Calculated properties

[DFT (PBEsol)] GaIn3P4 (P-43m), uniaxial [110] strain of -2.4% (remark: without LO-TO splitting): highest-frequency Γ mode without LO–TO splitting = 334 cm⁻¹
[HSEsol] B2NP (P3m1): calculated minimum vertical band gap = 1.900 eV
[DFT (PBEsol)] HfZrSi2 (Pmc21): electronic density of states near the Fermi level (within about 0.4 eV) = 0.289 states/eV per atom, energy relative to the Pmn21 ordering = 0.577 meV atom⁻¹
[vdW-DF-cx] O5SnW (I4mm), external pressure of 5 GPa: volume per atom = 18 Å3/atom